formula; space group; case; method; magnetic moment on the Sn atom [μ_B]; Ω_rel [Å^3]; closest Sn-Ti contact [angstrom]; closest Sn-Al contact [angstrom]
Ti2AlC; P63/mmc; added Sn atom, having taken the site of one Al, which it pushed off; r²SCAN; 0; 15.2; 2.89; 3.09